Simulation summary

With HSE06+D3, we obtain for cubic ordered AlSb<sub>0.75</sub>As<sub>0.25</sub> [#215] a ΔH<sub>f</sub> of -0.25 eV/atom. Calculations on monoclinic CoV<sub>2</sub>Se<sub>4</sub> [#12] with DFT-r2SCAN yield a ΔH<sub>f</sub> of -0.79 eV/atom. With DFT-r2SCAN, we obtain for rhombohedral GaAlO<sub>3</sub> [#155] a ΔH<sub>f</sub> of -2.68 eV/atom. Calculations on cubic Cu<sub>3</sub>Co<sub>3</sub>Te<sub>2</sub>O<sub>12</sub> [#199] with r2SCAN+U yield a ΔH<sub>f</sub> of -1.13 eV/atom.